Computed values

Formula	System	Functional	Remark	Result
amorphous ZrSiO4	reaction Zr-O + NH3 → Zr-NH2 + H-O of one molecule with one Zr-O bond, at one 1.93 Å bond picked for a low transition state and for a low product, with the attacked Zr bonded to 7 O, and the leaving O to 2 Zr at an angle of 116° to the bond	PBE0-D3(BJ) on r2SCAN+rVV10 geometries	the same calculation in r2SCAN+rVV10 missed its lab check on reaction energies; a learned potential made the glass; other bonds change too; the search is unsure in glasses with a metal; the attacked bond doesn't fully break	reaction energy (from the free gas and the empty glass, negative if favourable) -0.93 eV
Si(110):H (1 H per top Si) + 1.6 HF/nm²	recoil ejection of F from the surface, 1.25 nm² slab at 0 K, outermost F with 1 bond to substrate Si, launched at 5.33 eV along the outward normal, single run	r2SCAN molecular dynamics	may be off, as the trajectory didn't conserve energy well	gain in potential energy (at 7.59 fs) 1.07 eV; gain in potential energy (at 16.38 fs) 2.29 eV; gain in potential energy (at 31.38 fs) 2.69 eV; gain in potential energy (at 62.88 fs) 3.57 eV; gain in potential energy (at 109.38 fs) 3.99 eV; gain in potential energy (at 158.88 fs) 3.95 eV